Crystal	Symmetry	System	Functional	Remark	Result
C interstitial at SiO2/4H-SiC interfaces on the two polar faces	-	2.1 Å into the amorphous SiO2 from interface 1, the Si face, (0001), of 4H-SiC against SiO2, bonded to 1 O at charge +2, bonded to 1 H + 1 O + 1 Si at charge -1	r²SCAN	one site in one model; its rebonding leaves an atom further out short of a bond; the defect moves or rebonds away from this site; its depth differs with its charge; the same calculation in HSE06 missed its lab check	effective electron correlation energy, U_eff, of the defect in charge state +1 -0.97 eV
HfZrO4	Pc	F on O's site next to Y on Zr's site, polar orthorhombic phase, Hf and Zr in alternate (001) planes, charge +1, spin 1/2, on the O site with 1 Hf and 2 Zr at a mean 2.11 Å, about C1 symmetry, nucleus: Zr with 7 O at 1.99 to 2.27 Å, 3.11 Å from the atom with the most spin	DD-PBE0 on HSE06 geometries	a lower, rearranged state exists; the isotropic part is numerically unsure by about 3 MHz; the isotropic part lacks core polarization	⁹¹Zr Fermi contact term A_iso 2.40 MHz
GaN	-	substitutional Os impurity at the Ga site, in its lowest form at each charge	HSE	not checked against measurements	relaxation volume ΔV_rel of the +1 charge state, Fermi energy at the valence band edge 3.7 Å3; V_rel (q = +1, E_F = CBM) 9.8 Å3; strain derivative of the defect formation energy, dE_f/dε, for biaxial tension in the (001) plane, q = +1, E_F at the VBM -117 meV/%; dE^f/dε under [100] uniaxial tension, charge state +1, E_F = E_V -40 meV/%
amorphous SiO2 with 4.1 OH/nm²	-	band of the rock of CH3 bonded to Si (mixed with the motion of the slab's own bonds; the 2nd highest in wavenumber of 3 such; 3 modes per cell) at the reacting site after the step O-H* + SiMe3(NC4H8) → O-SiMe2(NC4H8)* + CH4, 1.5 nm² cell	r²SCAN+rVV10	not checked against measurements; one small patch, and a learned potential made the glass; the product may have lower forms	infrared band strength per cell for out-of-plane polarisation 7.2 km/mol
NH3* dissociation into NH2* and H* on Si-terminated NbSi2(10-12) with 5.9 preadsorbed N atoms per nm²	-	1.53 nm² cell	rev-vdW-DF2	this method missed its lab check on clean surfaces' barriers; the surface itself rearranges; the layer rearranges into a lower form than its reference; an adsorbed state may be short-lived; the layer has a lower arrangement that the search missed; counts from the reactant's rearranged layer; the top may be too high, as its layer is in a higher form than the reactant's	activation barrier relative to the adsorbed reactant 1.12 eV
SiH2Cl2* → SiH2Cl* + Cl* step on IrSi(011) with Si termination, axes b < a < c, and 5.1 F per nm² preadsorbed	-	1.57 nm² cell	r²SCAN+rVV10//rev-vdW-DF2	the same calculation in rev-vdW-DF2 missed its lab check on clean surfaces' barriers; any barrier to entering the layer is left out; only an estimate, as no saddle converged	TS energy vs. gas-phase reactant 0.02 eV
[Mn(H3SiO4)(OH)(H2O)4] species in an aqueous medium	-	octahedral, sextet, ligand bound by 1 O, protonated at O ×3; ligand, in any protonation state: silicate	B3LYP-D4/C-PCM with no outer waters	-	O-H bond distance (most positive H) 0.971 Å; zero-point energy correction 408.6 kJ mol⁻¹; CN_Mn 6
amorphous InGaZnO4	-	O atom (bonded to 1 In and 2 Ga; 2.92 Å from the defect) at an O vacancy holding one H (charge -1; as H on metal; the missing O was bonded to 1 Ga and 3 Zn; nearest metals Zn at 1.6 Å, Zn at 1.8 Å, Ga at 1.9 Å, Zn at 2.0 Å and In at 3.4 Å)	HSE06 on r²SCAN geometries	such values missed their lab check; a learned potential made the glass; metals trap two of the electrons, and in HSE06 such forms are almost never as stable as charge +1	NQCC C_Q for ¹⁷O 5.63 MHz
interstitially incorporated Ca in amorphous La2Si2O7	-	charge +2, Fermi level at mid-gap, mean over cells' lowest sites	DD-PBE0 on r²SCAN geometries	not checked against measurements; a learned potential made the glass	dissolution energy with respect to a free Ca atom -6.29 eV
amorphous gallium-zinc oxide (1:2 Ga:Zn)	-	H atom (neighbours Zn at 1.60 Å (which has 3 O), Zn at 1.67 Å (3 O); nearest O at 2.58 and 2.85 Å) at interstitial H (charge -1; as H on metal; nearest metals Zn at 1.6 Å, Zn at 1.7 Å, Ga at 2.7 Å, Zn at 3.0 Å and Ga at 3.5 Å)	LAK on r²SCAN geometries	such values missed their lab check, which had only other elements; a learned potential made the glass; usually not the lowest form at this charge; includes a lasting rearrangement of the glass	NQCC C_Q for ²H 0.069 MHz; η (EFG) 0.59
Re adatom on Ta(110)	-	-	GGA-PBEsol	the same calculation in r2SCAN+rVV10 missed its lab check on barriers	lowest hopping diffusion barrier 0.882 eV
amorphous phase of In-Ga-Zn-O with 3:1:1 cation stoichiometry	-	O atom (bonded to 2 In and 2 Zn; 2.88 Å from the defect) at an O vacancy holding two H (charge 0; as two H on metals; the missing O was bonded to 3 In and 1 Zn; nearest metals In at 2.1 Å, In at 2.1 Å, Zn at 2.3 Å, In at 2.5 Å and Zn at 2.9 Å)	r²SCAN	such values missed their lab check; a learned potential made the glass	NQCC C_Q for ¹⁷O 2.75 MHz; η (EFG) 0.81
EtOH adsorbed on bare tetragonal SrTiO3(001), SrO-ended	-	coverage 0.83 per nm², reacted: split into C2H5O (on Sr) and H (on O), 1 O-H bond opened	r²SCAN+rVV10	not checked against measurements; the real surface's reconstruction is left out	energy of reactive adsorption from the gas phase, negative for exothermic adsorption -1.61 eV
gas-phase ion-pair formation e⁻ + SbCl2(NEtMe) → SbCl2⁻ + NEtMe⁺ (rearranged) + e⁻	-	-	CCSD(T)//ωB97X-D3(BJ)	not checked against measurements; a ground state's spin is unsure	thermochemical onset at 0 K 5.80 eV
bond cleavage in adsorbed SiBr3 yielding SiBr2* + Br* on the Mo/Si termination of tetragonal MoSi2(110)	-	-	harmonic transition-state theory on RPBE//rev-vdW-DF2	-	log10(k_1/s⁻¹), forward step, T = 200 °C 11.2; log10(k_1/s⁻¹), forward step, T = 300 °C 11.4; log10(k_1/s⁻¹), forward step, T = 400 °C 11.6; log10 k_b (s⁻¹ per site, unit coverages) at 300 °C 8.6
a single Ag adatom on Ir(111) under 1.5% of biaxial tension	-	-	r²SCAN+rVV10	not checked against measurements; the program warned about an electronic state	lowest hopping diffusion barrier 0.120 eV
hydroxylated (-111) surface of monoclinic ZrO2 with 4.5 bridging OH groups per nm²	-	B atom (in BCl2; bonded to 2 Cl, and to 2 O of the surface) of the adsorbed product of the step O-H* + BCl3 → O-BCl2* + HCl, coverage 0.75 per nm²	PBEsol ΔSCF on r²SCAN+rVV10 geometries	not checked against measurements; the product may have lower forms	ΔE_B(B 1s) relative to B bound to 3 Cl in BCl3(g) -3.04 eV
an adlayer of iPr-dad on Ni/Si-terminated NiSi(010) (axes b < a < c)	-	1.73 nm² cell, iPr-dad: 1,4-diisopropyl-1,4-diazabutadiene	rev-vdW-DF2	-	Φ(θ = 1.2 nm⁻²) 3.65 eV; average Bader charge per adsorbate at a coverage of 1.2 nm⁻² -1.89 e; Φ(θ = 1.7 nm⁻²) 3.43 eV; average Bader charge per adsorbate at a coverage of 1.7 nm⁻² -2.01 e; Φ(θ = 2.3 nm⁻²) 3.35 eV; average Bader charge per adsorbate at a coverage of 2.3 nm⁻² -1.70 e
cubic C	Fd-3m	pair made of a Be substitutional and an As substitutional, in its lowest form at each charge	r²SCAN	-	relaxation volume ΔV_rel of the -1 charge state, Fermi energy at the valence band edge 14.1 Å3; V_rel (q = -1, E_F = CBM) 13.3 Å3; strain derivative of the defect formation energy, dE_f/dε, for biaxial tension in the (001) plane, q = -1, E_F at the VBM -709 meV/%; strain sensitivity of the defect formation energy under [110] uniaxial tensile stress, signed minimum over orientations (q = -1, Fermi level at VBM) -370 meV/%; strain coefficient of the formation energy (tension positive) for uniaxial loading along [110] with free lateral relaxation, most positive over orientations, charge -1, Fermi level at E_V -330 meV/%
orthorhombic HfO2	Pca21	substitutional In impurity at the Hf site, charge -2, spin 1/2, about C1 symmetry, nucleus: In with 5 O at 2.15 to 2.41 Å, part of the defect and with the most spin	DD-PBE0 on HSE06 geometries	this charge is never the stable one; the electron may be partly the host's own	e²Qq/h of ¹¹⁵In -111 MHz; net unpaired spin inside the atomic Voronoi polyhedron 0.422 electrons
amorphous In-Ga oxide (In:Ga = 1:1)	-	In atom (bonded to 6 O; 3.52 Å from the defect) at an O vacancy (charge +2; the missing O was bonded to 1 In and 2 Ga; nearest metals Ga at 2.1 Å, In at 2.3 Å, Ga at 2.4 Å, Ga at 3.0 Å and In at 3.5 Å)	r²SCAN	not checked against measurements; a learned potential made the glass; without the cell's charged background, about 0.2 eV higher per unit of positive charge; with the core hole its sign may differ	initial-state In 1s core-level binding energy shift relative to the In average in the defect-free film -0.15 eV; In 1s binding energy shift in the initial-state approximation, relative to the same atom without the defect 0.12 eV
a-Si2N2O	-	reaction Si-O + H2S → Si-SH + H-O of one molecule with one Si-O bond, at one 1.61 Å bond picked as typical, with the attacked Si bonded to 1 O and 3 N, and the leaving O to 2 Si at an angle of 163° to the bond	r²SCAN+rVV10	a learned potential made the glass; other bonds change too	change in zero-point energy on forming the prereaction complex from the gas-phase molecule and the empty glass 0.14 eV; ZPE(products) − ZPE(free reactant molecule) − ZPE(empty glass) 0.17 eV
missing tungsten atom on the C11b WSi2(110) surface terminated by both silicon and tungsten	-	ideal cut	GGA-PBEsol	not checked against measurements; this ideal face wouldn't be stable in equilibrium; may not be converged with the cell's size	effective formation energy for the stoichiometric composition of the bulk at 300 °C, relative to that bulk -0.15 eV
amorphous Al2O3 with 7.2 OH groups/nm²	-	N atom (in C16H41N4Ta; bonded to 2 C and Ta) of reacted Ta(NtBu)(NEt2)3 (turned into C16H41N4Ta (with H2 from the slab, on O)), coverage 0.45 per nm²	r²SCAN on r²SCAN+rVV10 geometries	one small patch, and a learned potential made the glass; the surface is metastable, as it has a lower form; other products may be lower	ground-state Bader charge of N -1.21 e; Bader charge of N with the core hole (hole charge included) -1.17 e; gain in QTAIM electron population of the adsorbate due to the core hole (exaggerates the charge transfer) 0.12
cubic Mg3CdTe4	P-43m	substitutional Pb impurity at the Mg site, an ordered alloy	HSE	-	E_ZPL (electron capture, initial charge +1) 1.93 eV; reorganisation energy λ for electron capture by a centre of charge +1 0.27 eV; average phonon energy ⟨ħω⟩ for electron trapping at a defect of charge +1 21 meV; lower limit on the Huang–Rhys factor for electron capture by a center of charge +1 12.9; classical barrier for electron capture by multiphonon emission at a center of charge +1 2.59 eV; peak emission energy E_em for electron capture at charge +1 (if radiative) 1.66 eV
Rh(111) with no preadsorbed species	-	band of the Rh-C stretch of CH3 bonded to Al and Rh (one mode per cell) at the reacting site after the step AlMe3 → AlMe2* + Me*, 1.0 nm² cell	r²SCAN+rVV10	such values missed their lab check in r2SCAN+rVV10; the product may have lower forms	harmonic vibrational frequency 428 cm⁻¹; harmonic vibrational frequency upon H-to-D isotopic substitution 392 cm⁻¹
amorphous In-Ga-Zn oxide (In:Ga:Zn = 1:3:2)	-	O atom (bonded to 2 Ga and 1 Zn at 1.83 to 1.97 Å), defect-free, quenched sample 6	HSE06 on r²SCAN geometries	such values missed their lab check; a learned potential made the glass	NQCC C_Q for ¹⁷O 4.87 MHz
reaction H2O* + O* → 2 OH* on Si-terminated HfSi(210) (axes b < c < a)	-	-	r²SCAN+rVV10//rev-vdW-DF2	the same calculation in rev-vdW-DF2 missed its lab check	activation barrier from reactants adsorbed at infinite separation 0.51 eV
β-Ga2O3	-	pair made of a vacant O site and a substitutional Al impurity at the Ga site, on the O site with 3 Ga neighbours at a mean 1.91 Å and the Ga site with 6 O neighbours at a mean 2.00 Å, net spin 1 μB at charge +1 and 0 μB at charge 0, in a metastable form at charge 0	DD-r²SCAN	one charge is never the lowest (negative U); the pair isn't bound at some charges; such values missed their lab check	vertical photoluminescence energy for electron capture at charge +1 0.52 eV; vertical photoionization energy for electron emission from charge state 0 3.95 eV
(2×1)-O on Mo(110), 0.5 ML, threefold hollow adsorption	-	band of the in-plane vibration of H bonded to three Mo (mixed with the up-and-down vibration of H bonded to three Mo; the higher in wavenumber of 2 such; one mode per cell) at the reacting site after the step H2S → SH* + H* (H2S dissociates at a bond to H), 1.1 nm² cell	r²SCAN+rVV10	not checked against measurements; the product may have lower forms	infrared band strength per cell for out-of-plane polarisation 0.8 km/mol
free-standing (0001) film of 6 cation layers cut from hexagonal (P-3m1) La2O3	-	indexed on a 3.9 × 3.9 × 6.1 Å cell, 2×2 cell, bare, doped with 1 Si for La and 1 N for O per 53 Å² cell, dopants in the middle layers	r²SCAN+rVV10	not checked against measurements	average effective coordination number of Si 4.0; average length of the bonds formed by silicon 1.691 Å; ⟨q_Bader⟩ of Si 3.14 e; mean N–cation coordination number 4; average length of the bonds formed by nitrogen 2.220 Å; ⟨q_Bader⟩ of N -1.98 e
Rh(CO) adsorbed on Al/Rh-terminated RhAl(110) precovered with 4.9 AlCl per nm²	-	1.01 nm² cell	r²SCAN+rVV10//rev-vdW-DF2	the same calculation in rev-vdW-DF2 missed its lab check on clean surfaces	E_form using solid Rh and CH4, H2O and H2 gases as references 0.07 eV; adsorption energy relative to that on the clean surface (positive = destabilized) -1.85 eV